Computed values

When a neutral missing aluminum atom (VAl) in aluminium sulphide (Al2S3) (space group R-3c, #167) (30-atom cell) is calculated with revPBE (remark: doubtful: the moment doesn't fit the electron count, so bands are partly filled on this k-mesh), the net spin moment of the cell is 1.484 μB and the largest spin moment on one atom is 0.291 μB.

When a bismuth atom occupying a lead lattice site (BiPb) in orthorhombic lead difluoride (1 in 8) is calculated with DFT (LDA) (remark: doubtful), the net spin moment of the cell is 0.001 μB and the largest spin moment on one atom is 0.000 μB.

We ran DFT-PBE on a neutral V-on-Co antisite in VCoSi (space group F-43m) (24-atom cell) and found that its net spin moment of the cell is 3.938 μB and its largest spin moment on one atom is 1.028 μB.

When an antimony atom occupying a selenium lattice site (SbSe) (site 3 of 3) in Cd4Se3Te (space group P3m1, #156) (8.33% Sb) is calculated with DFT-r2SCAN (remark: doubtful: the moment doesn't fit the electron count, so bands are partly filled on this k-mesh), the net spin moment of the cell is 0.756 μB and the largest spin moment on one atom is 0.179 μB.

When neutral interstitial hydrogen (H(i)) in sodium hydride (NaH) (space group I4/mmm, #139) (under +1% of biaxial strain in the (001) plane, 32-atom cell) is calculated with DFT-PBE, the net spin moment of the cell is 1 μB and the largest spin moment on one atom is 0.062 μB.

When a neutral missing selenium atom (VSe) in calcium selenate (CaSeO4) (space group I41/a, #88) (24-atom cell) is calculated with PBE+D4, the net spin moment of the cell is 2 μB and the largest spin moment on one atom is 0.460 μB.

We ran DFT-PBEsol on a neutral missing bismuth atom (VBi) (next to 2 Se and 4 Te) in a sheet of Bi4SeTe5 (20-atom cell) (remark: doubtful: the moment doesn't fit the electron count, so bands are partly filled on this k-mesh) and found that its net spin moment of the cell is 0.863 μB and its largest spin moment on one atom is 0.112 μB.

When a nitrogen atom occupying an oxygen lattice site (NO) (site 1 of 4) in MgZn3O4 (space group P3m1, #156) (1 in 16) is calculated with DFT-HSE06 (remark: doubtful), the net spin moment of the cell is 1 μB.

When a nickel atom occupying a zinc lattice site (NiZn) (site 1 of 2) in MgCdZn2O4 (space group P3m1, #156) (1 in 8) is calculated with AM05, the net spin moment of the cell is 2.062 μB and the largest spin moment on one atom is 1.575 μB.

When a neutral Sc-on-Ta antisite (site 2 of 2) in YScTa2O8 (space group P2) (24-atom cell) is calculated with DFT-PBEsol, the net spin moment of the cell is 2 μB and the largest spin moment on one atom is 0.368 μB.

We ran DFT-PBE on P substituting for O (4-fold site) in Na2Cu2TeO6 (space group C2/m) (1 in 24) and found that its net spin moment of the cell is 1 μB and its largest spin moment on one atom is 0.556 μB.

When a neutral In vacancy (site 1 of 3) in InAlN2 (space group P3m1) (36-atom cell) is calculated with DFT-PBE (remark: doubtful: the moment doesn't fit the electron count, so bands are partly filled on this k-mesh), the net spin moment of the cell is 2.749 μB and the largest spin moment on one atom is 0.573 μB.

When Al substituting for Si in GeSi2O6 (space group C2) (1 in 8) is calculated with DFT-PBEsol, the net spin moment of the cell is 1 μB and the largest spin moment on one atom is 0.154 μB.

We ran DFT-PBEsol on Ga substituting for Si in orthorhombic tridymite (SiO2) (space group C2221) (1 in 12) and found that its net spin moment of the cell is 1 μB and its largest spin moment on one atom is 0.131 μB.

We ran DFT (LDA) on a carbon atom occupying a nitrogen lattice site (CN) (site 4 of 6) in InAl5N6 (space group P3m1, #156) (5.56% C) (remark: doubtful: the moment doesn't fit the electron count, so bands are partly filled on this k-mesh) and found that its net spin moment of the cell is 0.749 μB and its largest spin moment on one atom is 0.191 μB.

We ran DFT-PBE on an oxygen atom occupying a fluorine lattice site (OF) in CaCuF4 (space group I4/mcm, #140) (1 in 16) and found that its net spin moment of the cell is 3 μB and its largest spin moment on one atom is 0.826 μB.